DFT results

| Formula | Space group | Case | Functional | Remark | Result |
|---|---|---|---|---|---|
| (111) surface of BaF2 | - | reaction Ba* + F* + Hacac(g) → Ba(acac)* + HF(g) at a top Ba atom (originally bonded to 7 F), 1.48 nm² supercell | ωB97M-V//r2SCAN+rVV10 | not checked against measurements | reaction energy of the ligand uptake step 0.16 eV |
| wurtzite GaN | P63mc | As on Ga's site, charge 0, atom: As with 3 N at 1.93 Å, part of the defect | HSE06 ΔSCF on r2SCAN geometries | such values missed their lab check | As 3d core-level binding energy shift relative to substitutional As on the Ga site in charge state +2 -2.25 eV |
| gas-phase reaction between ReCl5 and SiH3 yielding ReCl4 and SiH3Cl by abstraction | - | - | CCSD(T)//ωB97X-D3(BJ) | the same calculation in ωB97M-V missed its lab check on transition metals' reaction enthalpies; strong spin-orbit coupling is left out | ΔHr(T = 298 K) -191.2 kJ/mol |
| the reaction CoCl* + H* → Co* + HCl* on Co/Si-terminated CoSi2(110) | - | - | rev-vdW-DF2 | - | dTS(Co-Cl), breaking bond 3.96 Å; d(Cl–H) at the transition state for the incipient bond 1.55 Å; ν‡ (magnitude of the imaginary frequency, fixed slab) 391 cm⁻¹; Q_ads^TS (Bader, net) -0.56 e; ZPE correction to Ea,fwd -0.08 eV |
| a-InGaZnO4 (low density, 5.53 g/cc) | - | In atom (bonded to 6 O; 3.56 Å from the defect) at an O vacancy holding one H (charge +1; as H on metal; the missing O was bonded to 1 In, 1 Ga and 1 Zn; nearest metals Zn at 1.9 Å, In at 2.1 Å, Ga at 2.7 Å, Zn at 3.4 Å and Zn at 3.4 Å) | HSE06 on r2SCAN geometries | such values missed their lab check, which had only other elements; a learned potential made the glass; includes a lasting rearrangement of the glass; the sign means little, as η is near 1 | C_Q(¹¹⁵In) -203 MHz |
| a free-standing (111) film of 5 cation layers cut from polar orthorhombic (Pca21) Hf0.5Zr0.5O2 | - | polar axis c, Hf and Zr in alternate planes, with 1 × (O replaced by 2 F) on each face per 45 Å² cell | r2SCAN+rVV10 | not checked against measurements; includes the effect of the field from its faces' net charge | excess energy normalised to surface area, averaged over both sides, taking the crystal and free HF and H2O at 0 K as zero 0.785 J m-2; E_rel w.r.t. bulk monoclinic P21/c, HF(g) and H2O(g) at 0 K 261.2 meV per cation; oxygen-to-fluorine substitution energy of the bare film per O replaced by 2 F (reactant HF, byproduct H2O, negative if favorable) -2.485 eV |
| NbCl4(a) → NbCl3(a) + Cl(a) on the Si-terminated (10-12) face of NbSi2 | - | - | rev-vdW-DF2 | this method missed its lab check; the saddle is mainly another motion than the bond's breaking | barrier height from the adsorbed reactant to the transition state 0.12 eV |
| gaseous Pd(allyl)H | - | name: (allyl)hydridopalladium | ωB97X-D3(BJ) | - | net Hirshfeld charge on the Pd atom 0.43 e; total Hirshfeld charge of the allyl fragment -0.21 e; Hirshfeld charge of the lone H atom attached to the central Pd atom -0.22 e |